Relaxed structures from a DFT study of a Si vacancy near the interface of SiO2 on Si(111)

They can include metastable forms and reference structures, such as a clean host or a free molecule. Learned potentials proposed many of the starting structures, and made any amorphous part.

A periodic cell (H12O170Si363, charge +1, net moment 1 μB), relaxed in HSE06:
545
Lattice="11.5491 13.3358 0 -11.5491 13.3358 0 -0.2515 0.7446 30.4363" pbc="T T T"
Si -2.055 17.018 0.538
Si -1.97 3.681 0.557
Si -0.109 0.317 0.697
Si 0.063 6.998 0.743
Si 3.728 7.026 0.744
Si -1.948 10.322 0.683
Si -5.94 10.376 0.683
Si 5.592 10.386 0.704
Si -3.938 13.591 0.659
Si 7.615 13.585 0.653
Si 1.952 16.853 0.748
Si 0.025 20.279 0.732
Si 3.759 20.303 0.734
Si -1.971 23.628 0.672
Si 1.849 23.649 0.726
Si 1.957 3.491 0.75
Si -0.043 13.701 0.847
Si -7.766 13.767 0.801
Si -5.895 16.998 0.836
Si 5.736 17.03 0.788
Si -3.905 6.913 0.853
Si 3.741 13.834 0.93
Si -3.944 20.243 0.856
Si 1.85 10.64 1.246
Si -3.943 9.222 1.348
Si 7.578 9.215 1.359
Si -9.697 12.554 1.444
Si -3.922 15.85 1.406
Si 7.675 15.853 1.385
Si -0.125 15.951 1.422
Si -0.081 2.54 1.45
Si 1.901 5.766 1.484
Si -1.907 5.875 1.488
Si -7.791 9.189 1.509
Si -0.035 9.245 1.544
Si -1.986 12.533 1.476
Si 9.54 12.503 1.478
Si -5.868 12.558 1.512
Si 5.657 12.58 1.496
Si 1.896 19.108 1.489
Si -1.949 19.189 1.474
Si -0.061 22.511 1.489
Si 3.733 9.255 1.575
Si -5.907 19.226 1.588
Si 5.686 19.222 1.58
Si 3.882 15.983 1.732
Si -7.73 15.879 1.768
Si 1.856 12.912 2.158
Si -3.933 9.165 3.749
Si -0.077 2.5 3.823
Si -1.961 5.805 3.839
Si 1.872 5.773 3.849
Si 7.615 9.164 3.755
Si -9.705 12.511 3.813
Si -1.987 12.501 3.823
Si 5.685 12.54 3.839
Si 9.54 12.496 3.828
Si -3.911 15.816 3.788
Si -0.081 15.829 3.774
Si 7.651 15.821 3.773
Si -1.962 19.131 3.826
Si 1.868 19.123 3.847
Si -0.075 22.487 3.837
Si -0.088 9.118 3.874
Si 3.775 9.105 3.895
Si -7.775 9.16 3.855
Si -5.855 12.509 3.861
Si -5.869 19.159 3.916
Si 5.68 19.156 3.906
Si 3.779 15.823 3.999
Si -7.76 15.831 4.053
Si 1.832 14.494 4.294
Si -3.91 4.704 4.595
Si -2.039 8.03 4.621
Si 1.839 7.996 4.643
Si -5.841 8.06 4.628
Si -7.787 11.386 4.634
Si -3.92 11.361 4.61
Si 7.616 11.358 4.617
Si -1.989 14.719 4.603
Si 9.554 14.716 4.612
Si -3.905 18.039 4.599
Si -0.049 18.023 4.639
Si -2.008 21.373 4.592
Si 1.851 21.362 4.608
Si -0.078 24.713 4.613
Si -0.06 4.699 4.653
Si 3.777 4.725 4.737
Si 5.744 8.047 4.67
Si -0.143 11.307 4.674
Si 3.942 11.261 4.742
Si -9.725 14.706 4.668
Si -5.806 14.709 4.679
Si 5.74 14.732 4.665
Si 3.765 18.051 4.72
Si 1.833 14.566 6.78
Si -3.912 4.701 6.954
Si -0.065 4.696 7
Si -5.842 8.045 6.982
Si -2.015 8.025 6.983
Si 1.851 8.007 6.989
Si 5.717 8.036 7.013
Si -7.782 11.376 6.992
Si -3.92 11.358 6.968
Si -0.084 11.356 7
Si 7.629 11.363 6.973
Si -9.718 14.693 7.021
Si -5.823 14.694 7.019
Si -1.996 14.699 6.961
Si 5.729 14.695 7.004
Si 9.552 14.704 6.972
Si -3.909 18.035 6.957
Si -0.061 18.02 6.977
Si 3.772 18.033 7.036
Si -2.003 21.365 6.962
Si 1.852 21.362 6.96
Si -0.078 24.708 6.968
Si 3.779 4.707 7.06
Si 3.76 11.365 7.053
Si -0.08 13.576 7.747
Si 3.771 13.604 7.75
Si 1.85 16.828 7.665
Si -1.993 16.921 7.746
Si -0.066 20.253 7.748
Si 1.837 23.581 7.749
Si -0.094 0.245 7.789
Si -1.999 3.591 7.755
Si 1.848 3.584 7.797
Si -3.935 6.915 7.776
Si -0.08 6.919 7.773
Si 3.784 6.93 7.796
Si -2.014 10.238 7.78
Si 1.827 10.222 7.774
Si 5.727 10.247 7.791
Si -5.85 10.264 7.77
Si -7.771 13.596 7.788
Si -3.905 13.573 7.769
Si 7.643 13.578 7.772
Si -5.821 16.926 7.767
Si 5.723 16.926 7.756
Si -3.911 20.248 7.782
Si 3.776 20.266 7.767
Si -1.991 23.586 7.764
Si 1.851 16.873 10.046
Si -1.999 3.593 10.103
Si 1.85 3.585 10.14
Si -3.93 6.921 10.139
Si -0.065 6.923 10.129
Si 3.782 6.921 10.137
Si 1.827 10.229 10.123
Si -5.848 10.261 10.125
Si -1.998 10.253 10.142
Si 5.702 10.261 10.147
Si -3.916 13.57 10.117
Si -0.087 13.576 10.114
Si 3.765 13.596 10.126
Si 7.63 13.571 10.121
Si 11.449 13.575 10.144
Si -5.817 16.923 10.109
Si -1.997 16.927 10.094
Si 5.731 16.921 10.098
Si -3.922 20.256 10.144
Si -0.061 20.256 10.105
Si 3.779 20.255 10.109
Si -1.994 23.591 10.129
Si 1.828 23.571 10.101
Si -7.773 13.593 10.151
Si -0.09 2.475 10.888
Si -1.989 5.817 10.891
Si 1.862 5.806 10.92
Si 3.767 9.144 10.891
Si -3.922 9.151 10.918
Si -9.712 12.451 10.881
Si -5.841 12.476 10.928
Si -2.013 12.472 10.943
Si 1.838 12.452 10.875
Si 5.699 12.484 10.92
Si -7.747 15.842 10.89
Si -3.9 15.792 10.883
Si -0.084 15.806 10.865
Si 3.798 15.839 10.869
Si 7.646 15.793 10.885
Si -5.852 19.131 10.917
Si 1.863 19.109 10.857
Si 5.689 19.13 10.906
Si -1.98 19.151 10.884
Si -3.91 22.487 10.92
Si -0.085 22.463 10.939
Si 3.764 22.479 10.869
Si -0.092 9.128 10.955
Si 9.528 12.467 10.959
Si -0.086 2.477 13.229
Si -1.971 5.823 13.236
Si 3.76 9.144 13.228
Si -9.723 12.434 13.224
Si 1.827 12.435 13.22
Si -3.888 15.788 13.229
Si -0.081 15.811 13.209
Si 7.66 15.788 13.232
Si -7.733 15.87 13.234
Si 3.813 15.868 13.218
Si 1.875 19.123 13.231
Si -1.967 19.158 13.231
Si 3.758 22.477 13.206
Si 1.874 5.806 13.279
Si -0.104 9.12 13.33
Si -3.914 9.156 13.277
Si -5.846 12.478 13.291
Si -2.043 12.479 13.319
Si 5.696 12.482 13.289
Si 9.5 12.476 13.331
Si -5.862 19.121 13.274
Si 5.684 19.119 13.263
Si -3.913 22.493 13.28
Si -0.103 22.456 13.315
Si -9.664 14.698 13.833
Si 1.886 14.698 13.825
Si -5.859 8.032 13.937
Si 5.695 8.034 13.949
Si -3.884 18.021 13.93
Si 7.66 18.021 13.932
Si -0.057 4.693 14.023
Si -7.784 11.347 14.011
Si 3.764 11.352 14.022
Si -5.833 14.73 14.017
Si 5.713 14.732 14.015
Si -0.051 18.025 14.007
Si 1.865 21.346 14.021
Si -2.042 8.004 14.138
Si 1.864 8.025 14.057
Si -0.12 11.363 14.06
Si -1.973 14.714 14.101
Si 9.571 14.712 14.114
Si -2.037 21.34 14.133
Si -0.121 24.696 14.063
Si -3.959 11.348 14.171
Si 7.582 11.349 14.174
Si -7.78 18.054 14.184
Si 3.764 18.052 14.166
Si -9.623 14.675 16.114
Si 1.926 14.674 16.105
Si -3.861 17.987 16.242
Si 7.687 17.986 16.245
Si -5.862 8.031 16.251
Si 5.69 8.032 16.264
Si -0.024 4.705 16.368
Si 1.874 8.028 16.409
Si -7.817 11.335 16.354
Si 3.73 11.338 16.368
Si -0.182 11.356 16.417
Si -5.837 14.741 16.359
Si 5.711 14.742 16.36
Si -0.019 18.037 16.354
Si 1.875 21.358 16.378
Si -0.183 24.692 16.421
Si -2.08 7.94 16.535
Si -1.944 14.736 16.492
Si 9.602 14.735 16.506
Si -2.075 21.278 16.531
Si -4.009 11.325 16.589
Si 7.534 11.328 16.593
Si -7.78 18.064 16.628
Si 3.765 18.064 16.612
Si -7.753 13.575 17.016
Si 0.07 13.616 17.048
Si 3.793 13.58 17.019
Si 1.815 3.445 17.143
Si 1.758 10.268 17.092
Si -11.478 13.617 17.058
Si 1.816 16.776 17.137
Si 5.792 16.974 17.149
Si 1.762 23.598 17.072
Si -1.936 3.672 17.232
Si -4.109 6.781 17.154
Si -0.044 6.918 17.171
Si -3.94 13.634 17.153
Si 7.607 13.635 17.166
Si -5.751 16.972 17.154
Si -1.932 17.007 17.22
Si -4.1 20.116 17.156
Si -0.037 20.252 17.155
Si 3.851 7.047 17.309
Si -5.998 10.147 17.257
Si 5.55 10.147 17.27
Si -2.069 10.165 17.303
Si 3.848 20.383 17.292
Si -2.074 23.503 17.305
H -7.81 13.606 18.495
H 3.73 13.626 18.498
O -10.992 13.789 18.633
O 0.556 13.785 18.622
O 1.525 2.991 18.718
O -4.657 6.46 18.7
O 1.639 10.303 18.721
O 1.536 16.317 18.713
O -4.635 19.79 18.706
O 1.658 23.624 18.702
O -4.123 13.847 18.776
O 7.425 13.847 18.789
O -5.412 17.208 18.759
O 6.119 17.212 18.756
O -1.824 3.907 18.868
O 4.138 7.44 18.909
O -6.306 9.842 18.869
O 5.243 9.843 18.882
O -1.813 17.243 18.855
O 4.13 20.778 18.893
O -2.017 9.978 18.951
O -2.04 23.324 18.953
Si 0.166 6.817 19.503
Si -10.344 14.966 19.539
Si 1.198 14.959 19.534
Si 0.172 20.155 19.486
Si 6.547 18.503 19.647
Si -4.981 18.498 19.651
Si -7.01 8.723 19.84
H 1.209 5.838 19.883
Si 4.539 8.725 19.854
H 1.211 19.175 19.874
O -1.295 6.265 20.039
O -1.293 19.609 20.015
O 0.602 8.281 20.103
Si 1.61 9.559 20.146
O -3.601 11.675 20.113
Si -3.527 13.282 20.148
O 0.604 21.619 20.085
Si 1.619 22.892 20.131
Si -2.034 4.819 20.203
O 7.954 11.694 20.153
Si 8.017 13.302 20.173
Si -2.015 18.155 20.191
O -2.003 13.762 20.316
O 9.534 13.799 20.347
O -8.996 14.443 20.259
O 2.527 14.419 20.274
O -3.626 4.906 20.447
Si -2.658 10.392 20.376
Si -2.664 23.733 20.387
O 3.139 9.193 20.513
O -3.606 18.231 20.452
O 3.145 22.526 20.509
O 0.133 1.901 20.709
O 0.114 15.237 20.691
O -6.219 18.695 20.687
O 5.307 18.695 20.683
O -3.559 9.238 21.047
O -6.013 8.49 21.118
O 5.531 8.491 21.135
O -3.567 22.58 21.056
O 1.108 10.643 21.221
O 1.114 23.981 21.199
O -1.503 10.734 21.429
O -4.34 13.852 21.384
O 7.188 13.88 21.397
Si -0.918 14.223 21.41
Si 10.645 14.228 21.428
O -1.494 24.051 21.43
O -1.43 4.15 21.523
O -1.381 17.5 21.502
O -6.776 14.748 21.552
O 4.737 14.732 21.568
Si -8.373 14.816 21.693
Si 3.14 14.804 21.71
O -0.151 12.908 21.938
O -0.148 26.232 21.925
Si -4.834 9.148 22.04
Si -0.122 11.297 22.016
Si -0.113 24.622 22.006
Si 6.713 9.145 22.056
O -8.831 16.31 22.127
O 2.694 16.309 22.119
Si -6.343 18.83 22.296
Si 5.184 18.835 22.292
Si -5.508 14.228 22.389
Si 6.01 14.225 22.403
O 1.419 6.859 22.596
O -5.238 10.605 22.612
O 6.307 10.598 22.635
O -1.565 15.111 22.604
O 10.032 15.108 22.647
O 1.41 20.254 22.583
O -4.912 6.069 22.686
O -4.894 19.401 22.7
O 3.963 6.435 22.771
O -8.897 13.79 22.839
Si -1.13 16.665 22.845
O 3.947 19.781 22.769
Si -1.118 3.339 22.867
O 2.603 13.8 22.871
H 0.642 7.273 22.969
H 0.638 20.676 22.959
O -6.421 17.431 23.1
O 5.099 17.44 23.104
O 0.423 3.445 23.235
O -5.949 12.971 23.268
O 5.577 12.955 23.265
O 0.402 16.704 23.261
O -4.433 8.383 23.43
O -4.942 15.336 23.402
O 6.549 15.327 23.436
O -4.429 21.715 23.445
Si 1.986 3.4 23.513
O 0.007 10.855 23.55
Si 1.969 16.734 23.509
O 0.026 24.172 23.537
Si 2.57 6.353 23.615
Si 2.546 19.711 23.602
Si -5.502 11.565 23.877
Si 6.039 11.562 23.894
Si -4.512 6.878 24.006
O 2.38 18.177 24.029
Si -4.512 20.211 24.026
O -1.863 3.99 24.127
O 2.44 4.819 24.066
O -1.883 17.34 24.084
Si -5.547 16.601 24.172
Si 5.969 16.616 24.184
Si -9.276 14.054 24.398
Si 2.27 14.08 24.441
O -3.114 6.313 24.625
O -9.205 15.643 24.647
O -10.792 13.609 24.67
O 2.377 15.672 24.657
O -3.12 19.646 24.659
O -6.727 11.067 24.796
O 4.821 11.065 24.823
O 0.759 13.66 24.783
O 7.219 17.389 24.822
O -4.213 11.754 24.857
O 7.325 11.774 24.87
H 9.862 13.118 24.884
O -4.322 17.38 24.852
O 2.394 7.15 25.024
Si 0.722 10.601 24.96
O 2.295 10.927 24.951
H -1.682 13.183 24.987
O 2.377 20.489 25.022
Si 0.724 23.925 24.957
O 2.303 24.223 24.954
Si -2.904 4.75 25.065
Si -2.891 18.077 25.072
O -5.742 19.963 25.075
O 5.824 19.96 25.069
O 0.61 9.035 25.285
O -8.239 13.259 25.346
O 0.586 22.365 25.299
O 3.331 13.281 25.358
O -6.523 16.176 25.385
O 5.01 16.233 25.426
Si -7.999 11.677 25.578
Si 3.548 11.695 25.59
Si -0.432 26.411 25.629
Si -0.425 13.082 25.725
O 0.008 24.893 26.033
Si 1.495 7.957 26.094
O 0.002 11.545 26.052
Si 1.472 21.28 26.098
Si -4.026 11.979 26.451
Si 7.547 12.013 26.456
O -2.448 4.652 26.615
O -2.369 17.947 26.602
Si -5.812 19.606 26.657
Si 5.759 19.631 26.656
O 7.568 13.58 26.839
O -2.615 11.336 26.921
O 8.939 11.316 26.9
O -4.092 13.54 26.853
Si -6.479 16.593 26.943
O 0.371 7.169 26.98
O 10.977 13.975 26.953
Si 5.123 16.619 26.988
O -5.77 18.045 27.049
O 0.342 20.481 26.968
O -0.56 13.892 27.112
O 5.828 18.076 27.079
O -4.492 7.071 27.178
O 2.498 8.62 27.179
O -5.186 11.225 27.25
O -7.783 11.464 27.171
O 3.757 11.478 27.184
O -4.49 20.334 27.185
O 2.469 21.929 27.197
O 4.384 6.821 27.315
O 6.366 11.339 27.299
O 4.384 20.162 27.277
O -7.938 16.678 27.602
O 3.708 16.664 27.736
O -0.587 3.169 27.796
O -0.907 9.414 27.784
O -5.676 15.465 27.764
O 5.964 15.484 27.751
O -3.117 15.758 27.762
O -0.922 22.725 27.798
Si -2.095 3.734 27.9
O 1.596 15.192 27.854
O 8.524 15.767 27.868
Si -2.146 17.019 27.911
Si -0.025 1.67 28.048
Si 3.785 8.128 28.021
O 4.921 9.265 27.993
Si -6.537 10.85 28.005
Si 5.017 10.873 28.004
Si -4.284 14.693 27.962
Si 7.345 14.702 27.976
O -9.976 15.108 27.959
O -0.659 16.402 27.991
Si 3.757 21.428 28.033
O -2.052 7.088 28.099
Si -0.621 7.835 28.079
O -6.68 9.25 28.074
Si -2.222 10.309 28.101
O -2.072 20.401 28.122
Si -0.638 21.141 28.081
Si -2.244 23.62 28.084
Si 0.037 14.951 28.155
O -3.484 22.583 28.224
Si -3.55 7.66 28.308
O -3.454 9.27 28.284
Si -3.572 20.975 28.304
Si -8.863 15.992 28.716
Si 2.673 15.984 28.751
O -2.272 4.475 29.336
O -2.413 17.784 29.32
O -0.472 1.105 29.495
O 0.023 7.698 29.549
O 3.393 7.791 29.542
O -2.039 11.128 29.479
O -6.462 11.397 29.515
O 5.039 11.351 29.538
O -4.218 14.101 29.463
O 7.332 14.069 29.461
O 0.02 20.981 29.541
O 3.373 21.012 29.534
O -2.094 24.439 29.465
O 1.985 3.836 29.6
O -0.13 14.34 29.649
O -8.028 14.948 29.643
O 1.964 17.185 29.6
O -4.23 7.248 29.697
O 3.317 14.86 29.744
H 5.326 17.783 29.748
O -4.27 20.606 29.696
H 1.607 24.353 29.672
H -6.305 17.747 29.793
H 1.625 11.86 30.262
